Calculated properties

A P dopant on a S site (P_S) (site 1 of 6) in PbCd5S6 (Pm) (substitution level 1/12) was studied in MS-PBEl, where its net spin moment of the cell equals 0.991 μB and its largest spin moment on one atom equals 0.110 μB. A Ti dopant on a Ba site (Ti_Ba) in barium zirconium oxide (I4/mcm) (substitution level 1/6) was studied in r2SCAN+D3(BJ), where its net spin moment of the cell equals 2 μB and its largest spin moment on one atom equals 1.337 μB. A Gd dopant on a Zr site (Gd_Zr) in cubic trizirconium tetranitride (substitution level 1/12) was studied in OFR2 (remark: doubtful), where its net spin moment of the cell equals 6.89 μB and its largest spin moment on one atom equals 6.605 μB. Within DFT (PBEsol), a N dopant on an O site (N_O) (site 4 of 8) in ordered Hf0.5Ti0.5GeO4 (Cm) (substitution level 1/24) is found to have a net spin moment of the cell of 1 μB and a largest spin moment on one atom of 0.628 μB. Within DFT (PBEsol), Mn substituting for Co (14-fold site) in Hf5ZrCo4 (P4/mmm) (1 in 16) (remark: doubtful) is found to have a net spin moment of the cell of 4.792 μB. A neutral vacancy on the N sublattice (V_N) (site 6 of 6) in In2AlN3 (Cm) (36-atom simulation cell) was studied in DFT (r2SCAN) (remark: doubtful), where its net spin moment of the cell equals 0.331 μB and its largest spin moment on one atom equals 0.020 μB. Within DFT (r2SCAN), a Sb dopant on a Te site (Sb_Te) in Sr2TeI2 (P-3m1) (substitution level 1/7) is found to have a net spin moment of the cell of 1 μB and a largest spin moment on one atom of 0.520 μB. Within AK13, a S dopant on an O site (S_O) (site 3 of 3) in double perovskite Ca2NiWO6 (substitution level 1/24) is found to have a net spin moment of the cell of 8.001 μB and a largest spin moment on one atom of 1.682 μB. A neutral vacancy on the Al sublattice (V_Al) in GaAlS3 (Cmc21) (30-atom simulation cell) was studied in rVV10 (remark: doubtful: the moment doesn't fit the electron count, so bands are partly filled on this k-mesh), where its net spin moment of the cell equals 2.188 μB and its largest spin moment on one atom equals 0.352 μB. Within DFT (LDA), Nb substituting for Bi in rhombohedral BiAlO3 (R3c) (1 in 8) is found to have a net spin moment of the cell of 1.998 μB and a largest spin moment on one atom of 1.457 μB. A Sb dopant on a Se site (Sb_Se) (site 1 of 5) in Mg2Cd4SSe5 (Pm) (substitution level 1/10) was studied in DFT (LDA) (remark: doubtful), where its net spin moment of the cell equals 0.172 μB and its largest spin moment on one atom equals 0.045 μB. Within DFT (r2SCAN), a neutral vacancy on the Br sublattice (V_Br) in BaH2O7Br2 (C2/c) (24-atom simulation cell) is found to have a net spin moment of the cell of 1 μB and a largest spin moment on one atom of 0.333 μB. Within r2SCAN+rVV10, a Zn dopant on a Pd site (Zn_Pd) (site 4 of 5) in MnPd14Cu (P4/mmm) (substitution level 1/28) (remark: doubtful) is found to have a net spin moment of the cell of 13.71 μB. Within PBE0, a P dopant on a Se site (P_Se) (next to 4 Mg) in ordered Mg0.4Hg0.2Zn0.4Se (I-4m2) (substitution level 1/25) is found to have a net spin moment of the cell of 1 μB and a largest spin moment on one atom of 0.280 μB. A Hg dopant on an Al site (Hg_Al) (site 4 of 6) in Al6P3AsSb2 (P3m1) (substitution level 1/18) was studied in hybrid DFT (HSE06) (remark: doubtful), where its net spin moment of the cell equals 0.000 μB and its largest spin moment on one atom equals 0.000 μB. A Cd dopant on a Mo site (Cd_Mo) (site 2 of 2) in Zn3Mo2O9 (P21/m) (substitution level 1/4) was studied in DFT (PBEsol), where its net spin moment of the cell equals 4 μB and its largest spin moment on one atom equals 0.816 μB. A neutral vacancy on the As sublattice (V_As) in AlB2PAs2 (Imm2) (30-atom simulation cell) was studied in r2SCAN+rVV10, where its net spin moment of the cell equals 1 μB and its largest spin moment on one atom equals 0.227 μB. KAgOsCl6 (P1) was studied in MS1, where its net spin moment of the cell equals 6 μB and its largest spin moment on one atom equals 1.355 μB. A Cl dopant on an O site (Cl_O) in GaPOS3 (P1) (Cl doping level: 25%) was studied in PBEsol+D3, where its net spin moment of the cell equals 1 μB and its largest spin moment on one atom equals 0.346 μB. A neutral Se vacancy (site 2 of 2) in HfSn3S6Se2 (Pm) (24-atom cell) was studied in optB86b-vdW, where its net spin moment of the cell equals 0.001 μB and its largest spin moment on one atom equals 0.000 μB. Within r2SCAN+D3(BJ)-ATM, a neutral H self-interstitial (H_i) in Cs4HBr3 (Cmmm) (32-atom simulation cell) is found to have a net spin moment of the cell of 1 μB and a largest spin moment on one atom of 0.025 μB. Within hybrid DFT (HSE06), an Y dopant on a Ba site (Y_Ba) in BaZrAs2O8 (C2/m) (substitution level 1/4) (remark: doubtful) is found to have a net spin moment of the cell of 0.249 μB and a largest spin moment on one atom of 0.105 μB. Within DFT (r2SCAN), a Pt dopant on a Ni site (Pt_Ni) in dinickel orthosilicate (Fd-3m) (substitution level 1/8) is found to have a net spin moment of the cell of 14 μB and a largest spin moment on one atom of 1.694 μB. Within r2SCAN+D4, Ga substituting for Zn in LiZnCl3 (Cmc21) (1 in 6) is found to have a net spin moment of the cell of 1 μB and a largest spin moment on one atom of 0.319 μB. Within SOGGA11, a Mg dopant on an In site (Mg_In) in ordered In0.2Al0.8As0.2Sb0.8 (R3m) (substitution level 1/4) (remark: doubtful) is found to have a net spin moment of the cell of 0.121 μB and a largest spin moment on one atom of 0.010 μB. Si substituting for O in rock-salt BaO (Fm-3m) (6.25% Si) was studied in DFT (PBEsol), where its net spin moment of the cell equals 2 μB and its largest spin moment on one atom equals 0.987 μB. Within DFT (PBEsol), FeIr3Ag2Rh10 (P4mm) (mid pair) (remark: doubtful) is found to have a net spin moment of the cell of 4.206 μB. An As dopant on a Se site (As_Se) (site 2 of 2) in ordered ZnS0.25Se0.75 (P-4m2) (substitution level 1/12) was studied in BLYP+U (remark: doubtful), where its net spin moment of the cell equals 0.293 μB and its largest spin moment on one atom equals 0.088 μB. Within DFT (PBEsol), Pb substituting for Li (6-fold site) in Li4NCl (C2/m) (under -1.5% of biaxial strain in the (10-10) plane (on the ordered crystal's own axes), 1 in 16) is found to have a net spin moment of the cell of 1 μB and a largest spin moment on one atom of 0.174 μB. Within DFT (r2SCAN), Ti substituting for V in MgVO3 (Cmcm) (1 in 6) is found to have a net spin moment of the cell of 5 μB and a largest spin moment on one atom of 0.790 μB. Within DFT (r2SCAN), a Cd dopant on an Al site (Cd_Al) in ZnAlAsS (R3m) (substitution level 1/16) (remark: doubtful: the moment doesn't fit the electron count, so bands are partly filled on this k-mesh) is found to have a net spin moment of the cell of 0.500 μB and a largest spin moment on one atom of 0.051 μB. Within rVV10, a neutral Pt vacancy (site 2 of 2) in TiSnPt2S8 (P3m1) (36-atom cell) (remark: doubtful: the moment doesn't fit the electron count, so bands are partly filled on this k-mesh) is found to have a net spin moment of the cell of 2.763 μB and a largest spin moment on one atom of 0.426 μB.